Calculated properties

Calculations on ZnHOF (space group R3m) (started as Cm) with RPA@r2SCAN yield a formation energy per atom of -1.81 eV/atom. With r2SCAN, we obtain for AlPtCuMg (space group F-43m) a formation energy per atom of -0.64 eV/atom. With LDA, we obtain for Cd4SSe2Te (space group Pmm2) (remark: doubtful: it includes the strain energy of another functional's geometry) a formation energy per atom of -0.50 eV/atom. Calculations on TiAl2SrO6 (space group R-3) with PBEsol yield a formation energy per atom of -3.09 eV/atom. Calculations on Ga2BiLaO6 (space group R3) with r2SCAN+D3(BJ)-ATM yield a formation energy per atom of -2.34 eV/atom. With PBEsol, we obtain for CsPdO6Br (space group P312) a formation energy per atom of -0.39 eV/atom. With PBEsol, we obtain for MgNaP (space group P-6m2) a formation energy per atom of -0.40 eV/atom. Calculations on Ta3V2 (space group I4/mmm) with HSE06 yield a formation energy per atom of 0.02 eV/atom. Calculations on ordered Mg0.25Cd0.75S0.5Te0.25Se0.25 (space group Cm) with r2SCAN yield a formation energy per atom of -0.90 eV/atom. With PBEsol, we obtain for AgLaSi (space group I-4m2) a formation energy per atom of -0.54 eV/atom. With r2SCAN+SOC, we obtain for Al3N2As (space group Cm) (remark: doubtful: it includes the strain energy of another functional's geometry) a formation energy per atom of -0.84 eV/atom. With MACE-MPA-0 (machine-learned potential), we obtain for Al5PtZn (space group P4/mmm) a formation energy per atom of -0.31 eV/atom. Calculations on Be5CdS5Se (space group P3m1) with HSE06 yield a formation energy per atom of -0.98 eV/atom. Calculations on BeAlGaTe3Se (space group P1) with OFR2 yield a formation energy per atom of -0.51 eV/atom. With LDA, we obtain for CsClF6 (space group R-3) a formation energy per atom of -1.50 eV/atom. Calculations on arsenic sulfoiodide (space group C2/m) with rVV10 yield a formation energy per atom of -0.40 eV/atom. Calculations on CuBaPF (space group P4/nmm) with LDA (remark: doubtful: it includes the strain energy of another functional's geometry) yield a formation energy per atom of -1.87 eV/atom. Calculations on ordered CuAl1.5Ga0.5O4 (space group R-3m) with PBEsol yield a formation energy per atom of -2.10 eV/atom. Calculations on AgZn2AlO4 (space group I-42m) with rVV10 (remark: doubtful: it includes the strain energy of another functional's geometry) yield a formation energy per atom of -1.78 eV/atom. With r2SCAN, we obtain for Cd3Sn2SeTe4 (space group I4mm) a formation energy per atom of -0.38 eV/atom. With LDA, we obtain for TiMoSiGe (space group Pmm2) a formation energy per atom of -0.37 eV/atom. With SG4, we obtain for PdRuSi2 (space group P4/mmm) a formation energy per atom of -0.54 eV/atom. Calculations on Cu8Ag (space group I4/mmm) with BEEF-vdW yield a formation energy per atom of 0.04 eV/atom. With LDA, we obtain for CuGe2Te3 (space group Imm2) (remark: doubtful: it includes the strain energy of another functional's geometry) a formation energy per atom of -0.03 eV/atom.